Simulation summary

Compound	Symmetry	System	Method	Remark	Theoretical band gap [eV]	measured
VAg3	I4/mmm	-	mBEEF	not the ground state	0.00	-
cubic GaNi$_{2}$Al	Fm-3m, cubic	-	HSE12s	-	0.00	-
rhombohedral FeBiO	R-3m, rhombohedral	-	AM05	-	0.00	-
monoclinic CCl$_{3}$F$_{3}$Si	C2/m, monoclinic	+2.4% uniaxial strain along [100]	HSE06+D3	-	7.88	-
TaPtSe$_{2}$Te$_{2}$	-	2D slab	PBEsol	-	0.00	-
trigonal WVSTe$_{3}$	P3m1, trigonal	on the lattice of WMoSTe3	SCAN	-	0.00	-
monoclinic Ag$_{2}$HfS$_{2}$Se	C2/m, monoclinic	+2% uniaxial strain along [010], other dimensions held	HSE06	-	2.03	-
monoclinic Mg$_{2}$CdZnTe$_{4}$	Cm, monoclinic	-1% uniaxial strain along [001]	evGW0@r2SCAN	-	2.77	-
trigonal Hg$_{5}$ZnS$_{2}$Te$_{4}$	P3m1, trigonal	-1% uniaxial strain along [1-100]	SOGGA	-	0.00	-
2H-MoTe2	P63/mmc	+0.75% biaxial strain in the (11-20) plane	HISS	-	1.26	unstrained MoTe2 (2H, P63/mmc): band gap 1.0 eV
cubic Ti$_{6}$Ga$_{2}$O	Fm-3m, cubic	-	optB86b-vdW	doubtful: the gap is so narrow that the bands may be crossed or inverted	0.05	-
Sr2CaPBi	#123	external pressure of 1.5 GPa	HSEsol	-	0.33	-
CsY2TlTe4	P-6m2	-	r2SCAN	-	1.44	-
SrMg6Al2	P4/mmm	-0.75% biaxial strain in the (001) plane	HSE06	-	0.00	-
tetragonal BaAlTe$_{2}$F	P4/mmm, tetragonal	-	LDA	-	0.00	-
ScNi2Ga7	I4/mmm	on the lattice of ScPt2Ga7	AM05	-	0.00	-
tetragonal In$_{3}$BiTe$_{4}$	I4/mmm, tetragonal	-	HSE06	-	0.00	-
NiB2O4	C2/c	spins up-down-up-down	r2SCAN	-	2.79	-
monoclinic KVSe$_{2}$O$_{8}$	C2/m, monoclinic	on the lattice of KVS2O8	HSE06	-	3.03	-
orthorhombic SnGeSSe	Pmmn, orthorhombic	-	LDA (VWN)	-	0.00	-
monoclinic Ti$_{3}$SnO$_{8}$	P2, monoclinic	-	r2SCANh	-	3.72	-
C10H9BrClNO2	P21	at 8 GPa	r2SCANh	-	4.46	-
monoclinic CsAgS$_{3}$	C2/c, monoclinic	+2% biaxial strain in the (001) plane, other dimensions held	HSE06	-	2.51	-
tetragonal Ba$_{2}$CdN$_{2}$	I4/mmm, tetragonal	+1% uniaxial strain along [110]	WC	-	0.32	-